Relaxed structures from a DFT study of Al(N(CH3)2)3 adsorbed on Al-terminated RuAl(100) precovered with 14.9 Al per nm²

They can include metastable forms and reference structures, such as a clean host or a free molecule. Learned potentials proposed many of the starting structures, and made any amorphous part.

A slab (Al97C6H18N3Ru54), relaxed in rev-vdW-DF2 with the first 72 atoms held:
178
Lattice="12.6974 0 0 0 12.6974 0 0 0 30" pbc="T T F"
Al 0 0 6
Al 4.233 0 6
Al 8.465 0 6
Al 2.116 2.116 6
Al 6.349 2.116 6
Al 10.581 2.116 6
Al 0 4.233 6
Al 4.233 4.233 6
Al 8.465 4.233 6
Al 2.116 6.349 6
Al 6.349 6.349 6
Al 10.581 6.349 6
Al 0 8.465 6
Al 4.233 8.465 6
Al 8.465 8.465 6
Al 2.116 10.581 6
Al 6.349 10.581 6
Al 10.581 10.581 6
Ru 2.116 0 7.496
Ru 6.349 0 7.496
Ru 10.581 0 7.496
Ru 0 2.116 7.496
Ru 4.233 2.116 7.496
Ru 8.465 2.116 7.496
Ru 2.116 4.233 7.496
Ru 6.349 4.233 7.496
Ru 10.581 4.233 7.496
Ru 0 6.349 7.496
Ru 4.233 6.349 7.496
Ru 8.465 6.349 7.496
Ru 2.116 8.465 7.496
Ru 6.349 8.465 7.496
Ru 10.581 8.465 7.496
Ru 0 10.581 7.496
Ru 4.233 10.581 7.496
Ru 8.465 10.581 7.496
Al 0 0 8.993
Al 4.233 0 8.993
Al 8.465 0 8.993
Al 2.116 2.116 8.993
Al 6.349 2.116 8.993
Al 10.581 2.116 8.993
Al 0 4.233 8.993
Al 4.233 4.233 8.993
Al 8.465 4.233 8.993
Al 2.116 6.349 8.993
Al 6.349 6.349 8.993
Al 10.581 6.349 8.993
Al 0 8.465 8.993
Al 4.233 8.465 8.993
Al 8.465 8.465 8.993
Al 2.116 10.581 8.993
Al 6.349 10.581 8.993
Al 10.581 10.581 8.993
Ru 2.116 0 10.489
Ru 6.349 0 10.489
Ru 10.581 0 10.489
Ru 0 2.116 10.489
Ru 4.233 2.116 10.489
Ru 8.465 2.116 10.489
Ru 2.116 4.233 10.489
Ru 6.349 4.233 10.489
Ru 10.581 4.233 10.489
Ru 0 6.349 10.489
Ru 4.233 6.349 10.489
Ru 8.465 6.349 10.489
Ru 2.116 8.465 10.489
Ru 6.349 8.465 10.489
Ru 10.581 8.465 10.489
Ru 0 10.581 10.489
Ru 4.233 10.581 10.489
Ru 8.465 10.581 10.489
Al 4.211 0.025 11.949
Al 6.331 2.131 11.94
Al 10.61 2.087 11.948
Al 0.022 4.22 11.95
Al 8.451 4.25 11.938
Al 2.126 6.329 11.94
Al 10.562 6.367 11.949
Al 4.252 8.451 11.937
Al 12.667 8.472 11.936
Al 2.105 10.613 11.934
Al 0.01 0.026 11.975
Al 2.119 2.114 11.993
Al 4.226 4.228 11.975
Al 6.352 6.353 11.973
Al 8.466 8.472 11.996
Al 6.374 10.558 11.953
Al 10.548 10.572 11.981
Al 8.495 12.663 11.953
Ru 6.371 0.001 13.431
Ru 8.489 2.097 13.429
Ru 10.58 4.213 13.435
Ru 2.095 8.483 13.423
Ru 4.206 10.586 13.43
Ru 12.678 10.6 13.445
Ru 6.347 4.234 13.531
Ru 4.236 6.346 13.533
Ru 12.693 6.372 13.453
Ru 2.106 0.003 13.632
Ru 0.007 2.109 13.567
Ru 4.232 2.127 13.573
Ru 2.122 4.235 13.58
Ru 8.455 6.348 13.565
Ru 6.352 8.457 13.571
Ru 10.58 8.476 13.594
Ru 8.478 10.578 13.643
Ru 10.611 12.663 13.577
Al 6.421 2.08 14.743
Al 8.501 4.161 14.744
Al 12.645 4.289 14.741
Al 10.616 6.282 14.746
Al 2.081 6.423 14.737
Al 4.165 8.508 14.729
Al 6.255 10.628 14.738
Al 4.318 12.655 14.745
Al 8.454 0.06 14.803
Al 10.55 2.126 14.79
Al 0.043 8.5 14.785
Al 2.085 10.521 14.778
Al 2.115 2.144 14.928
Al 4.251 4.253 14.894
Al 6.333 6.33 14.888
Al 8.461 8.436 14.934
Al -0.001 12.665 14.924
Al 10.642 10.564 14.952
Al 4.435 1.987 16.577
Al 6.525 4.054 16.649
Al 1.968 4.45 16.582
Al 8.597 6.133 16.588
Al 0.013 6.367 16.616
Al 4.065 6.524 16.628
Al 10.722 8.206 16.648
Al 6.133 8.604 16.567
Al 8.146 10.697 16.593
Al 2.346 12.585 16.552
Al 6.362 0.039 16.681
Al 12.552 2.385 16.656
Al 10.552 4.214 16.671
Al 2.108 8.495 16.683
Al 4.191 10.567 16.661
Al 10.572 0.114 16.827
Al 8.512 2.074 16.754
Al 0.096 10.404 16.98
Al 2.209 2.236 18.022
Al 8.346 8.359 18.02
Al 0.31 0.244 18.145
Al 4.24 4.257 18.11
Al 6.328 6.34 18.11
Al 10.243 10.362 18.084
H 0.728 7.827 19.209
H 2.469 11.376 19.593
Al 12.501 10.577 19.699
H 10.043 12.694 19.866
N 10.544 10.629 20.034
N 0.605 12.331 20.039
H 2.613 0.354 20.201
C 0.878 7.942 20.296
C 2.053 12.105 20.306
H 8.719 11.651 20.438
H 1.931 7.667 20.515
H 10.639 8.557 20.546
C 9.807 11.826 20.5
N 0.57 9.292 20.716
H 11.761 0.897 20.804
H 0.234 7.188 20.801
H 9.06 9.331 20.854
C 10.153 9.48 20.889
C 0.092 0.599 21.039
H 0.717 1.509 21.034
H 2.196 11.715 21.326
H 10.06 12.06 21.549
H 10.451 9.666 21.935
H 0.119 0.169 22.055
C 0.738 9.461 22.144
H 1.788 9.29 22.464
H 0.46 10.479 22.465
H 0.107 8.753 22.725

A slab (Al97C6H18N3Ru54), relaxed in rev-vdW-DF2 with the first 72 atoms held:
178
Lattice="12.6974 0 0 0 12.6974 0 0 0 30" pbc="T T F"
Al 0 0 6
Al 4.233 0 6
Al 8.465 0 6
Al 2.116 2.116 6
Al 6.349 2.116 6
Al 10.581 2.116 6
Al 0 4.233 6
Al 4.233 4.233 6
Al 8.465 4.233 6
Al 2.116 6.349 6
Al 6.349 6.349 6
Al 10.581 6.349 6
Al 0 8.465 6
Al 4.233 8.465 6
Al 8.465 8.465 6
Al 2.116 10.581 6
Al 6.349 10.581 6
Al 10.581 10.581 6
Ru 2.116 0 7.496
Ru 6.349 0 7.496
Ru 10.581 0 7.496
Ru 0 2.116 7.496
Ru 4.233 2.116 7.496
Ru 8.465 2.116 7.496
Ru 2.116 4.233 7.496
Ru 6.349 4.233 7.496
Ru 10.581 4.233 7.496
Ru 0 6.349 7.496
Ru 4.233 6.349 7.496
Ru 8.465 6.349 7.496
Ru 2.116 8.465 7.496
Ru 6.349 8.465 7.496
Ru 10.581 8.465 7.496
Ru 0 10.581 7.496
Ru 4.233 10.581 7.496
Ru 8.465 10.581 7.496
Al 0 0 8.993
Al 4.233 0 8.993
Al 8.465 0 8.993
Al 2.116 2.116 8.993
Al 6.349 2.116 8.993
Al 10.581 2.116 8.993
Al 0 4.233 8.993
Al 4.233 4.233 8.993
Al 8.465 4.233 8.993
Al 2.116 6.349 8.993
Al 6.349 6.349 8.993
Al 10.581 6.349 8.993
Al 0 8.465 8.993
Al 4.233 8.465 8.993
Al 8.465 8.465 8.993
Al 2.116 10.581 8.993
Al 6.349 10.581 8.993
Al 10.581 10.581 8.993
Ru 2.116 0 10.489
Ru 6.349 0 10.489
Ru 10.581 0 10.489
Ru 0 2.116 10.489
Ru 4.233 2.116 10.489
Ru 8.465 2.116 10.489
Ru 2.116 4.233 10.489
Ru 6.349 4.233 10.489
Ru 10.581 4.233 10.489
Ru 0 6.349 10.489
Ru 4.233 6.349 10.489
Ru 8.465 6.349 10.489
Ru 2.116 8.465 10.489
Ru 6.349 8.465 10.489
Ru 10.581 8.465 10.489
Ru 0 10.581 10.489
Ru 4.233 10.581 10.489
Ru 8.465 10.581 10.489
Al 4.222 0.014 11.946
Al 10.599 2.1 11.932
Al 0.021 4.214 11.936
Al 2.134 6.328 11.936
Al 4.25 8.453 11.936
Al 12.672 8.486 11.947
Al 2.106 10.598 11.937
Al 6.369 10.571 11.947
Al 8.478 12.668 11.945
Al 0 0.001 11.966
Al 2.12 2.121 11.974
Al 6.323 2.133 11.95
Al 4.237 4.23 11.985
Al 8.435 4.27 11.954
Al 6.358 6.329 11.981
Al 10.544 6.382 11.959
Al 8.491 8.464 11.995
Al 10.569 10.57 11.989
Ru 8.465 2.122 13.417
Ru 10.572 4.236 13.422
Ru 12.694 6.345 13.418
Ru 2.145 8.46 13.434
Ru 2.106 0.014 13.537
Ru 10.588 0.003 13.536
Ru 0 2.117 13.538
Ru 4.229 6.35 13.545
Ru 6.362 8.448 13.475
Ru 4.238 10.57 13.473
Ru 12.687 10.591 13.537
Ru 6.356 12.676 13.457
Ru 4.228 2.125 13.569
Ru 2.122 4.226 13.565
Ru 6.337 4.249 13.595
Ru 10.568 8.473 13.638
Ru 8.464 10.575 13.617
Ru 8.443 6.368 13.667
Al 6.402 2.066 14.744
Al 12.641 4.27 14.748
Al 2.06 6.387 14.743
Al 0.086 8.423 14.724
Al 2.129 10.549 14.717
Al 4.266 12.666 14.732
Al 8.443 0.073 14.754
Al 10.539 2.164 14.751
Al 8.515 4.16 14.773
Al 10.652 6.281 14.773
Al 4.266 8.488 14.788
Al 6.301 10.539 14.794
Al 12.693 0.01 14.873
Al 2.103 2.116 14.887
Al 4.22 4.244 14.92
Al 6.283 6.401 14.91
Al 10.598 10.624 14.913
Al 8.392 8.497 14.96
Al 10.832 8.35 16.549
Al 6.343 0.014 16.595
Al 10.448 0.193 16.645
Al 4.381 1.95 16.596
Al 12.537 2.268 16.644
Al 6.466 4.057 16.616
Al 1.945 4.379 16.603
Al 8.596 6.209 16.574
Al 2.113 8.494 16.599
Al 0.164 10.452 16.612
Al 4.106 10.657 16.555
Al 8.328 10.808 16.635
Al 2.217 12.59 16.591
Al 8.472 2.13 16.716
Al 10.568 4.232 16.713
Al 0.002 6.333 16.677
Al 3.932 6.504 16.733
Al 6.028 9.148 17.539
Al 6.257 6.381 17.956
Al 8.695 8.546 18.011
Al 2.123 2.125 18.135
Al 4.189 4.168 18.091
Al 10.645 10.631 18.116
Al 0.008 0.008 18.173
H 5.5 11.623 19.407
H 3.966 8.334 19.507
N 5.747 9.505 19.544
H 3.699 10.091 19.535
H 8.626 5.791 19.663
H 7.181 11.081 19.702
N 6.601 6.435 19.915
C 4.337 9.279 19.931
C 6.125 10.886 19.945
H 7.48 4.495 20.115
Al 7.208 8.31 20.103
C 7.747 5.553 20.28
H 4.57 6.647 20.549
H 5.251 5.025 20.787
C 5.481 6.104 20.829
H 4.215 9.257 21.029
H 5.983 11.034 21.029
H 8.01 5.698 21.342
H 9.816 8.331 21.282
N 7.79 8.64 21.782
H 5.757 6.363 21.867
C 9.193 8.606 22.148
H 9.55 9.592 22.511
H 5.887 9.055 22.604
C 6.95 9.044 22.89
H 9.393 7.872 22.957
H 7.205 10.059 23.263
H 7.047 8.354 23.756

A slab (Al97C6H18N3Ru54), relaxed in rev-vdW-DF2 with the first 72 atoms held:
178
Lattice="12.6974 0 0 0 12.6974 0 0 0 30" pbc="T T F"
Al 0 0 6
Al 4.233 0 6
Al 8.465 0 6
Al 2.116 2.116 6
Al 6.349 2.116 6
Al 10.581 2.116 6
Al 0 4.233 6
Al 4.233 4.233 6
Al 8.465 4.233 6
Al 2.116 6.349 6
Al 6.349 6.349 6
Al 10.581 6.349 6
Al 0 8.465 6
Al 4.233 8.465 6
Al 8.465 8.465 6
Al 2.116 10.581 6
Al 6.349 10.581 6
Al 10.581 10.581 6
Ru 2.116 0 7.496
Ru 6.349 0 7.496
Ru 10.581 0 7.496
Ru 0 2.116 7.496
Ru 4.233 2.116 7.496
Ru 8.465 2.116 7.496
Ru 2.116 4.233 7.496
Ru 6.349 4.233 7.496
Ru 10.581 4.233 7.496
Ru 0 6.349 7.496
Ru 4.233 6.349 7.496
Ru 8.465 6.349 7.496
Ru 2.116 8.465 7.496
Ru 6.349 8.465 7.496
Ru 10.581 8.465 7.496
Ru 0 10.581 7.496
Ru 4.233 10.581 7.496
Ru 8.465 10.581 7.496
Al 0 0 8.993
Al 4.233 0 8.993
Al 8.465 0 8.993
Al 2.116 2.116 8.993
Al 6.349 2.116 8.993
Al 10.581 2.116 8.993
Al 0 4.233 8.993
Al 4.233 4.233 8.993
Al 8.465 4.233 8.993
Al 2.116 6.349 8.993
Al 6.349 6.349 8.993
Al 10.581 6.349 8.993
Al 0 8.465 8.993
Al 4.233 8.465 8.993
Al 8.465 8.465 8.993
Al 2.116 10.581 8.993
Al 6.349 10.581 8.993
Al 10.581 10.581 8.993
Ru 2.116 0 10.489
Ru 6.349 0 10.489
Ru 10.581 0 10.489
Ru 0 2.116 10.489
Ru 4.233 2.116 10.489
Ru 8.465 2.116 10.489
Ru 2.116 4.233 10.489
Ru 6.349 4.233 10.489
Ru 10.581 4.233 10.489
Ru 0 6.349 10.489
Ru 4.233 6.349 10.489
Ru 8.465 6.349 10.489
Ru 2.116 8.465 10.489
Ru 6.349 8.465 10.489
Ru 10.581 8.465 10.489
Ru 0 10.581 10.489
Ru 4.233 10.581 10.489
Ru 8.465 10.581 10.489
Al 4.225 0.031 11.936
Al 6.33 2.136 11.949
Al 10.61 2.087 11.948
Al 8.448 4.247 11.938
Al 10.566 6.367 11.94
Al 4.246 8.445 11.937
Al 12.672 8.487 11.949
Al 2.084 10.593 11.934
Al 6.369 10.571 11.94
Al 8.478 12.675 11.95
Al 2.126 2.149 11.981
Al 0.035 4.203 11.953
Al 4.226 4.231 11.996
Al 2.139 6.324 11.953
Al 6.344 6.345 11.973
Al 8.47 8.471 11.975
Al 10.584 10.579 11.993
Al 12.671 12.687 11.975
Ru 2.098 0.019 13.446
Ru 8.485 2.118 13.435
Ru 10.601 4.209 13.429
Ru -0.001 6.327 13.431
Ru 2.111 8.492 13.43
Ru 4.214 10.602 13.422
Ru 6.325 0.004 13.451
Ru 8.464 6.351 13.531
Ru 6.351 8.462 13.532
Ru 0.034 2.087 13.575
Ru 4.222 2.117 13.596
Ru 2.119 4.22 13.642
Ru 6.35 4.242 13.566
Ru 4.241 6.346 13.571
Ru 10.57 8.466 13.573
Ru 8.463 10.576 13.579
Ru 12.695 10.593 13.631
Ru 10.589 12.691 13.569
Al 8.408 0.052 14.741
Al 6.417 2.08 14.746
Al 8.537 4.197 14.744
Al 10.617 6.277 14.743
Al 2.069 6.442 14.738
Al 0.043 8.38 14.746
Al 4.19 8.533 14.729
Al 6.274 10.617 14.736
Al 10.572 2.149 14.79
Al 12.638 4.243 14.803
Al 2.176 10.612 14.778
Al 4.198 12.653 14.785
Al 0.033 0.002 14.926
Al 4.261 4.237 14.935
Al 6.368 6.364 14.888
Al 8.445 8.447 14.893
Al 10.555 10.583 14.927
Al 2.133 2.057 14.953
Al 4.493 1.974 16.645
Al 6.566 4.101 16.586
Al 1.999 4.551 16.595
Al 8.643 6.174 16.649
Al 4.093 6.565 16.567
Al 10.71 8.264 16.577
Al 6.175 8.632 16.627
Al 0.113 10.351 16.555
Al 8.248 10.729 16.58
Al 6.331 12.683 16.619
Al 10.311 0.145 16.654
Al 8.484 2.147 16.67
Al 12.658 6.336 16.681
Al 2.131 8.507 16.662
Al 4.203 10.588 16.681
Al 12.584 2.132 16.831
Al 10.623 4.187 16.755
Al 2.292 12.598 16.979
Al 4.339 4.352 18.015
Al 10.461 10.49 18.021
Al 2.34 2.451 18.079
Al 6.357 6.37 18.11
Al 8.44 8.459 18.111
Al 12.452 12.395 18.139
H 4.854 11.919 19.212
H 1.275 10.231 19.63
Al 2.116 0.192 19.696
H 0.046 2.702 19.89
N 2.1 2.149 20.032
N 0.349 12.116 20.039
H 12.291 10.125 20.229
C 0.548 10.67 20.331
C 4.732 11.767 20.297
H 4.18 2.019 20.505
C 0.924 2.908 20.52
H 1.126 3.993 20.47
H 4.984 10.708 20.514
N 3.388 12.102 20.714
H 11.8 0.992 20.765
H 3.436 3.607 20.838
H 5.497 12.394 20.808
C 3.271 2.517 20.869
H 11.163 12.05 21.023
C 12.081 12.662 21.023
H 0.929 10.537 21.356
H 0.694 2.648 21.567
H 3.1 2.213 21.916
H 12.504 12.649 22.043
C 3.212 11.941 22.142
H 3.359 10.888 22.465
H 2.2 12.242 22.46
H 3.933 12.556 22.724

A slab (Al97C6H18N3Ru54), relaxed in rev-vdW-DF2 with the first 72 atoms held:
178
Lattice="12.6974 0 0 0 12.6974 0 0 0 30" pbc="T T F"
Al 0 0 6
Al 4.233 0 6
Al 8.465 0 6
Al 2.116 2.116 6
Al 6.349 2.116 6
Al 10.581 2.116 6
Al 0 4.233 6
Al 4.233 4.233 6
Al 8.465 4.233 6
Al 2.116 6.349 6
Al 6.349 6.349 6
Al 10.581 6.349 6
Al 0 8.465 6
Al 4.233 8.465 6
Al 8.465 8.465 6
Al 2.116 10.581 6
Al 6.349 10.581 6
Al 10.581 10.581 6
Ru 2.116 0 7.496
Ru 6.349 0 7.496
Ru 10.581 0 7.496
Ru 0 2.116 7.496
Ru 4.233 2.116 7.496
Ru 8.465 2.116 7.496
Ru 2.116 4.233 7.496
Ru 6.349 4.233 7.496
Ru 10.581 4.233 7.496
Ru 0 6.349 7.496
Ru 4.233 6.349 7.496
Ru 8.465 6.349 7.496
Ru 2.116 8.465 7.496
Ru 6.349 8.465 7.496
Ru 10.581 8.465 7.496
Ru 0 10.581 7.496
Ru 4.233 10.581 7.496
Ru 8.465 10.581 7.496
Al 0 0 8.993
Al 4.233 0 8.993
Al 8.465 0 8.993
Al 2.116 2.116 8.993
Al 6.349 2.116 8.993
Al 10.581 2.116 8.993
Al 0 4.233 8.993
Al 4.233 4.233 8.993
Al 8.465 4.233 8.993
Al 2.116 6.349 8.993
Al 6.349 6.349 8.993
Al 10.581 6.349 8.993
Al 0 8.465 8.993
Al 4.233 8.465 8.993
Al 8.465 8.465 8.993
Al 2.116 10.581 8.993
Al 6.349 10.581 8.993
Al 10.581 10.581 8.993
Ru 2.116 0 10.489
Ru 6.349 0 10.489
Ru 10.581 0 10.489
Ru 0 2.116 10.489
Ru 4.233 2.116 10.489
Ru 8.465 2.116 10.489
Ru 2.116 4.233 10.489
Ru 6.349 4.233 10.489
Ru 10.581 4.233 10.489
Ru 0 6.349 10.489
Ru 4.233 6.349 10.489
Ru 8.465 6.349 10.489
Ru 2.116 8.465 10.489
Ru 6.349 8.465 10.489
Ru 10.581 8.465 10.489
Ru 0 10.581 10.489
Ru 4.233 10.581 10.489
Ru 8.465 10.581 10.489
Al 4.212 0.018 11.936
Al 6.324 2.142 11.94
Al 10.599 2.094 11.939
Al 0.018 4.214 11.936
Al 8.438 4.261 11.946
Al 2.143 6.326 11.943
Al 10.552 6.371 11.943
Al 12.68 8.491 11.939
Al 6.374 10.545 11.95
Al 2.094 10.601 11.94
Al 8.491 12.675 11.941
Al 2.115 2.117 11.974
Al 4.235 4.237 11.986
Al 6.349 6.353 12
Al 4.268 8.437 11.953
Al 8.458 8.463 11.991
Al 10.583 10.586 11.987
Al 12.693 12.694 11.98
Ru 8.46 2.12 13.418
Ru 10.575 4.241 13.425
Ru 12.689 6.351 13.423
Ru 2.123 8.467 13.419
Ru 4.241 10.577 13.427
Ru 6.346 12.691 13.417
Ru 2.111 0.003 13.544
Ru 0.001 2.112 13.546
Ru 10.588 8.472 13.55
Ru 4.219 2.114 13.551
Ru 2.116 4.222 13.556
Ru 6.341 4.235 13.589
Ru 4.241 6.342 13.596
Ru 8.46 6.358 13.598
Ru 6.365 8.452 13.643
Ru 8.474 10.581 13.57
Ru 12.692 10.591 13.582
Ru 10.588 12.692 13.581
Al 8.41 0.062 14.744
Al 6.385 2.05 14.742
Al 10.534 2.175 14.739
Al 12.647 4.274 14.74
Al 2.053 6.394 14.737
Al 0.062 8.418 14.745
Al 2.178 10.542 14.75
Al 4.272 12.646 14.75
Al 8.512 4.181 14.763
Al 10.629 6.312 14.77
Al 4.17 8.518 14.774
Al 6.304 10.646 14.773
Al 0.014 0.015 14.903
Al 2.104 2.104 14.891
Al 4.217 4.212 14.904
Al 8.516 8.481 14.896
Al 10.582 10.572 14.928
Al 6.351 6.32 14.953
Al 10.436 0.179 16.584
Al 4.357 1.952 16.606
Al 12.532 2.284 16.647
Al 6.478 3.999 16.625
Al 10.582 4.236 16.639
Al 1.959 4.362 16.599
Al 3.995 6.478 16.621
Al 6.229 8.598 16.615
Al 0.179 10.445 16.588
Al 8.322 10.832 16.648
Al 6.324 0.009 16.697
Al 8.468 2.113 16.664
Al 8.624 6.185 16.696
Al 0.022 6.326 16.655
Al 10.865 8.306 16.702
Al 2.119 8.479 16.678
Al 4.253 10.574 16.712
Al 2.283 12.534 16.658
Al 6.216 6.245 18.036
Al 12.69 0.005 18.13
Al 2.105 2.116 18.146
Al 4.179 4.181 18.128
Al 8.601 8.598 18.051
Al 10.64 10.651 18.061
H 10.927 4.972 19.145
H 9.156 3.416 19.481
H 10.773 6.661 19.667
H 6.189 9.025 19.684
C 10.554 5.627 19.973
N 8.225 8.43 19.98
H 7.297 10.354 20.142
N 9.153 5.413 20.22
Al 7.701 6.527 20.207
C 7.051 9.291 20.314
C 8.869 3.999 20.389
H 7.796 3.826 20.567
H 10.244 8.269 20.681
H 4.897 7.088 20.788
H 11.184 5.384 20.856
C 9.317 8.802 20.92
H 9.52 9.885 20.868
H 9.431 3.561 21.239
H 6.773 9.148 21.37
N 6.654 6.33 21.681
C 5.233 6.602 21.718
H 4.633 5.673 21.833
H 9.015 8.552 21.952
H 4.962 7.267 22.565
H 8.181 5.433 22.824
C 7.101 5.636 22.874
H 6.577 4.667 23.017
H 6.911 6.238 23.787

A slab (Al96Ru54), relaxed in rev-vdW-DF2 with the first 72 atoms held:
150
Lattice="12.6974 0 0 0 12.6974 0 0 0 30" pbc="T T F"
Al 0 0 6
Al 4.233 0 6
Al 8.465 0 6
Al 2.116 2.116 6
Al 6.349 2.116 6
Al 10.581 2.116 6
Al 0 4.233 6
Al 4.233 4.233 6
Al 8.465 4.233 6
Al 2.116 6.349 6
Al 6.349 6.349 6
Al 10.581 6.349 6
Al 0 8.465 6
Al 4.233 8.465 6
Al 8.465 8.465 6
Al 2.116 10.581 6
Al 6.349 10.581 6
Al 10.581 10.581 6
Ru 2.116 0 7.496
Ru 6.349 0 7.496
Ru 10.581 0 7.496
Ru 0 2.116 7.496
Ru 4.233 2.116 7.496
Ru 8.465 2.116 7.496
Ru 2.116 4.233 7.496
Ru 6.349 4.233 7.496
Ru 10.581 4.233 7.496
Ru 0 6.349 7.496
Ru 4.233 6.349 7.496
Ru 8.465 6.349 7.496
Ru 2.116 8.465 7.496
Ru 6.349 8.465 7.496
Ru 10.581 8.465 7.496
Ru 0 10.581 7.496
Ru 4.233 10.581 7.496
Ru 8.465 10.581 7.496
Al 0 0 8.993
Al 4.233 0 8.993
Al 8.465 0 8.993
Al 2.116 2.116 8.993
Al 6.349 2.116 8.993
Al 10.581 2.116 8.993
Al 0 4.233 8.993
Al 4.233 4.233 8.993
Al 8.465 4.233 8.993
Al 2.116 6.349 8.993
Al 6.349 6.349 8.993
Al 10.581 6.349 8.993
Al 0 8.465 8.993
Al 4.233 8.465 8.993
Al 8.465 8.465 8.993
Al 2.116 10.581 8.993
Al 6.349 10.581 8.993
Al 10.581 10.581 8.993
Ru 2.116 0 10.489
Ru 6.349 0 10.489
Ru 10.581 0 10.489
Ru 0 2.116 10.489
Ru 4.233 2.116 10.489
Ru 8.465 2.116 10.489
Ru 2.116 4.233 10.489
Ru 6.349 4.233 10.489
Ru 10.581 4.233 10.489
Ru 0 6.349 10.489
Ru 4.233 6.349 10.489
Ru 8.465 6.349 10.489
Ru 2.116 8.465 10.489
Ru 6.349 8.465 10.489
Ru 10.581 8.465 10.489
Ru 0 10.581 10.489
Ru 4.233 10.581 10.489
Ru 8.465 10.581 10.489
Al 4.214 0.019 11.945
Al 6.33 2.134 11.945
Al 10.6 2.097 11.945
Al 0.019 4.213 11.945
Al 8.447 4.251 11.945
Al 2.135 6.33 11.946
Al 10.562 6.367 11.945
Al 4.252 8.446 11.946
Al 12.679 8.483 11.945
Al 2.097 10.6 11.945
Al 6.368 10.562 11.946
Al 8.484 12.678 11.946
Al 0 0 11.981
Al 2.116 2.116 11.981
Al 4.232 4.233 11.981
Al 6.349 6.349 11.981
Al 8.465 8.465 11.981
Al 10.581 10.581 11.981
Ru 6.349 0 13.44
Ru 8.465 2.116 13.44
Ru 10.581 4.232 13.44
Ru 0 6.349 13.44
Ru 2.117 8.465 13.44
Ru 4.232 10.581 13.439
Ru 2.109 0.007 13.561
Ru 0.007 2.109 13.562
Ru 4.225 2.123 13.56
Ru 2.124 4.225 13.562
Ru 6.342 4.239 13.559
Ru 4.24 6.341 13.562
Ru 8.458 6.355 13.562
Ru 6.356 8.457 13.564
Ru 10.574 8.472 13.56
Ru 8.472 10.574 13.563
Ru 12.69 10.588 13.56
Ru 10.588 12.689 13.561
Al 8.423 0.042 14.763
Al 6.39 2.075 14.763
Al 10.54 2.157 14.763
Al 8.505 4.191 14.763
Al 12.656 4.274 14.763
Al 10.623 6.307 14.763
Al 2.075 6.39 14.763
Al 0.041 8.424 14.763
Al 4.19 8.506 14.763
Al 2.157 10.539 14.763
Al 6.306 10.623 14.763
Al 4.274 12.656 14.763
Al 2.117 2.115 14.911
Al 4.234 4.231 14.911
Al 6.349 6.346 14.911
Al 8.467 8.464 14.911
Al 10.582 10.58 14.911
Al 0.001 12.696 14.91
Al 6.195 8.621 16.649
Al 6.349 0 16.68
Al 10.426 0.153 16.653
Al 4.391 1.958 16.656
Al 8.466 2.114 16.68
Al 12.542 2.272 16.653
Al 6.507 4.072 16.658
Al 10.582 4.232 16.679
Al 1.962 4.388 16.653
Al 8.623 6.192 16.652
Al 0.001 6.348 16.679
Al 4.075 6.504 16.653
Al 10.74 8.306 16.658
Al 2.116 8.464 16.681
Al 0.156 10.423 16.656
Al 4.233 10.58 16.682
Al 8.309 10.737 16.652
Al 2.274 12.54 16.653
Al 0.001 0 18.159
Al 2.117 2.116 18.16
Al 4.232 4.232 18.162
Al 6.349 6.35 18.155
Al 8.465 8.466 18.16
Al 10.58 10.579 18.163
